Simulation summary

formula, symmetry, case, theory, remark, stable dopant charge state q (the only one) [e]
tetragonal ordered Ga0.5Al0.5Sb, "P-4m2, No. 115", "In incorporated on the Ga sublattice, an ordered alloy", DFT-HSE06, -, 0.00
paraguanajuatite (Bi2Se3), -, "O incorporated on the Se sublattice, on the 6c site with 3 Bi neighbours at a mean 2.85 Å", DD-RSH-CAM, a lower state may be missing; this method missed its lab check, 0.00
MgZn3Se4, P-43m, "interstitial K, an ordered alloy", DD-RSH-CAM, a lower state may be missing; the carriers may be the host's own; a further charge may be stable; this method missed its lab check, 1
cubic ordered In0.25Al0.75As, "P-43m, No. 215", "La incorporated on the Al sublattice, an ordered alloy", DFT-HSE06, -, 0.00
MgZnO2, Pmc21, "Cd on Zn's site, an ordered alloy", DFT-HSE06, -, 0.00
cubic ordered Ga0.875Al0.125As, "F-43m, No. 216", "Y incorporated on the Ga sublattice, an ordered alloy, on the 24g site with 4 As neighbours at a mean 2.46 Å", DD-RSH-CAM, -, 0.00